[PW91] GaCr3P (space group Pm-3m): DOS near E_F (about ±0.2 eV) = 0.828 states/eV per atom, spin polarization near the Fermi level = -27.31 %, largest atomic spin magnetic moment = 1.796 Bohr magnetons
[PET-MAD-S 1.6 (machine-learned potential)] TiNiSi (space group F-43m), -0.8% uniaxial strain along [111]: energy difference ΔE with respect to the unstrained lattice = 0.849 meV per atom, longitudinal stress in uniaxial tension (+) or compression (−) = -2.325 GPa
[r2SCAN+rVV10] WNb3O8 (space group Immm), under 20 GPa: DOS near E_F (about ±0.4 eV) = 0.401 states/eV per atom
[DFT-PBE] YHF (space group F-43m), under 12 GPa: lattice parameter a = 5.220 Å, mass density = 5.085 g/cm^3, avg. NN distance r_NN = 2.260 Å, shortest F nearest-neighbour distance = 2.260 Å, distance from F to its farthest first-shell neighbor = 2.260 Å, volume change = -10.08 %
[DFT-r2SCAN] ordered In0.75Ga0.25Sb0.25As0.75 (space group Pmm2): cell volume per atom = 28.6 A^3/atom
[Stillinger-Weber (force field)] ordered Zn0.5Hg0.5S0.5Se0.5 (space group P3m1), under 1.5 GPa: cell volume per atom = 23.5 A^3/atom
[DFT-PBEsol] Cd3O2S (space group P-3m1): mass density = 7.349 g/cm^3, avg. NN distance r_NN = 2.437 Å, lattice parameter a = 3.495 Å, unit-cell edge length c = 8.573 Å, mean distance between the cadmium site and the 6 closest atoms = 2.477 Å
[PBE+D3(BJ)] PtTaSe4 (space group P2/m), under 1 GPa: distance from Ta to its farthest first-shell neighbor = 2.602 Å, volume change = -2.379 %
[DFT (LDA)] Ge2SbGaTe5 (space group P3m1), P3m1 chemical order, 30% hetero-pairs: E_f = -0.11 eV/atom
[GW (G0W0 from PBE)] GaP (space group R-3m): theoretical minimum direct band gap = 1.865 eV; vs observed: GaP (F-43m): smallest direct gap = 2.9 eV (300 K)
[DFT-PBE] MoCo3GeSi3 (space group R3), at 6 GPa: cell volume per atom = 12.1 A^3/atom
[r2SCANh] Ca2Ti2MnO8 (space group C2/m), -1% biaxial strain in the (001) plane: theoretical electronic band gap = 3.84 eV